Crystal & Case & Functional & Remark & Result \\
\hline
elemental silicon-I & B-In pair (B$_{\mathrm{Si}}$–In$_{\mathrm{Si}}$), spin magnetic moments of 1 and 0 μB in charge states -1 and -2, respectively & DD-r2SCAN & the pair isn't bound at some charges; such values missed their lab check & emission width at 0 K (electron capture at charge -1) 0.16 eV; emission width at 0 K (hole capture at charge -2) 0.13 eV \\
vapor-phase MnH(CO)$_{4}$ splitting into neutral MnH(CO)$_{3}$ and CO fragments & - & PBE0-D3(BJ)//ωB97X-D3(BJ) & not checked against measurements; the double hybrid and the other functionals disagree; a ground state's spin is unsure & bond dissociation energy at 0 K 1.46 eV \\
hydroxylated monoclinic ZrO$_{2}$ ($\bar{1}$11) surface with a bridging OH density of 4.5 nm⁻² & tetrakis(dimethylamido)zirconium adsorbed on a full inhibitor layer of acetic acid (bound by AcOH + OH* → C2H3O2* + H2O; 4.5 per nm²), less one molecule per cell,, lateral cell area: 1.33 nm² & transition-state theory on r2SCAN+rVV10 & not checked against measurements; with estimated vibrations & Arrhenius activation energy of molecular desorption (250 °C) 1.08 eV; log10 of the prefactor of molecular desorption in s⁻¹ (250 °C) 22.3; log10 of the rate constant of molecular desorption in s⁻¹ (150 °C) 9.4; log10 of the rate constant of molecular desorption in s⁻¹ (250 °C) 11.9 \\
hexagonal wurtzite Al$_{0.67}$Sc$_{0.33}$N with 8.33% anion-site P doping & fully relaxed Al$_{32}$Sc$_{16}$P$_{4}$N$_{44}$ supercell, one special quasi-random structure & r2SCAN+rVV10 & - & density 3.312 g/cm³; effective polar phonon frequency (perpendicular to c) 571 cm-1; effective polar phonon frequency (along c) 471 cm-1 \\
hydrogen-passivated (2×1) reconstruction of the silicon (001) surface, outside the reaction site & reaction SiCl4(g) → SiCl3* + Cl* (dissociative adsorption) at neighbouring atoms of two dimers in one row (bare Ge and bare Ge), 2.36 nm² slab cell & r2SCAN+rVV10 & - & length of the new Si-Ge bond in the product 2.37 Å; length of the new Cl-Ge bond in the product 2.19 Å \\
clean Ru(0001) & reaction [C2H5O]* + Hf(MeCp)2Me(OMe) → Me* + [C2H5O]Hf(MeCp)2(OMe) (Hf(MeCp)2Me(OMe) = methoxo(methyl)bis(methylcyclopentadienyl)hafnium) at a full inhibitor layer of ethanol (bound by EtOH → C2H5O* + ½ H2; 5.7 per nm²), lateral cell area: 1.57 nm² & r2SCAN+rVV10 & an unconfirmed saddle & Bader charge of the reacting Ru atom at the transition state 0.13 e; Bader charge of the reacting O atom at the transition state -1.16 e; Bader charge of the reacting Hf atom at the transition state 2.29 e; Bader charge of the reacting C atom at the transition state -0.38 e \\
amorphous SiO2 with 4.1 F per nm² & reaction F* + RuO4 → RuO4F* (bound by one of its O in the place of that F), 1.45 nm² cell & r2SCAN+rVV10 & one patch of a glass that a learned potential made; the product is barely a minimum; the slab has a lower form & length of the new Ru-F bond in the product 1.92 Å; length of the new O-Si bond in the product 1.62 Å \\
methyl-terminated OSG (SiCOH) with Me/Si ≈ 0.67 (Si$_{27}$C$_{18}$O$_{45}$H$_{54}$ cell) & one HF molecule, at the bottleneck of one simulation cell, centered 1.94 Å from the nearest atom of the unperturbed glass, shortest guest–host contact H···O 2.08 Å & transition-state theory on r2SCAN+rVV10 & not checked against measurements; the glass is a bond-switching model; may hold only below about 10^3 Pa; one of the path's saddles is unconfirmed, so the barrier may be too low; a lower path may be missing; uncertain by an order of magnitude or more; a real film may be far more permeable & log10 of the permeability in mol/(m s Pa) (that cell's, dilute gas, 25 °C) -11.2 \\
one Co atom on free-standing pristine monolayer GaS & - & rev-vdW-DF2 on r2SCAN+rVV10 geometries & the same calculation in r2SCAN+rVV10 missed its lab check & binding energy (at its deepest site, against the free atom, positive if bound) 3.74 eV; energy relative to the free atom (at the transition state for passing through) -1.93 eV \\
organosilicate glass (SiCOH) with 25% of the bridging O atoms replaced by CH$_{2}$ (Si$_{32}$C$_{16}$O$_{48}$H$_{32}$ supercell) & reaction Si-C + H2 → Si-H + H-C of one molecule with one Si-C bond, at one 1.87 Å bond picked for a low product, with the attacked Si bonded to 2 O and 2 C, and the leaving C to 2 H and 2 Si at angles of 107°, 111° and 116° to the bond, before the molecule comes & r2SCAN+rVV10 & the glass is a bond-switching model & Bader charge of the attacked Si 3.03 e; Bader charge of the leaving C -1.46 e \\
SiO$_{2}$ on the polar planes of SiC (4H polytype, model 3) & O atom (bonded to 2 Si at 1.61 Å with an angle of 158°; 5.4 Å into the amorphous SiO2 from the interface at the Si face (0001) of 4H-SiC) in a stack & HSE06 ΔSCF & atoms' shifts narrowly missed their lab check; one small model of the interface & core-level O 1s binding-energy shift (relative to the mean line inside the amorphous SiO2) 0.08 eV \\
gas-phase reaction MoH2Cp2 + C6H5OH → MoH(OC6H5)Cp2 + H2 & second reactant: a molecular model of a phenolic hydroxyl; surface modeled: an oxidised carbon mask, or a resist & PW6B95-D3(BJ)//ωB97X-D3(BJ) & not checked against measurements & reaction enthalpy at 298 K 0.2 kJ/mol \\
β-trisilicon tetranitride & Re on the Si site (Re$_{\mathrm{Si}}$), total magnetic moment 0 μB for q = -1 and 1 μB for q = -2, metastable configuration at q = -1 & HSE06 hybrid DFT & one charge is never the lowest (negative U); from an extrapolated curve; such barriers missed their lab check, and real ones can be far lower & classical capture barrier from the configuration-coordinate curves (hole capture at charge -2) 1.04 eV \\
melt-quenched amorphous InGaZnO$_{4}$ (quench rate 3 K/ps) & O atom (bonded to 3 In and 1 Ga at 2.05 to 2.45 Å), quenched structure 8, no defects & r2SCAN meta-GGA & such values missed their lab check; a learned potential made the glass & quadrupole coupling C_Q of ¹⁷O 1.82 MHz; field-gradient asymmetry η 0.79 \\
reaction LuF$_{3}$(g) + e⁻ → LuF$_{2}$⁺(g) + F(g) + 2e⁻ & - & r2SCAN-D4//ωB97X-D3(BJ) & not checked against measurements & thermochemical threshold energy at 0 K 13.42 eV \\
hydroxylated m-HfO$_{2}$($\bar{1}$11) with 2.3 terminal and 2.3 bridging OH plus 2.3 H$_{2}$O per nm² & etch step *Hf + *OH + HF(g) + HF(g) → *Hf-F + HF(g) + H2O(g) (HF turning OH into H2O, with a second HF as the proton's relay), lateral cell area of 1.31 nm² & ωB97M-V//r2SCAN+rVV10 & not checked against measurements; a better way to the gas may need less; the product is barely a minimum & desorption energy of both gaseous products 2.05 eV \\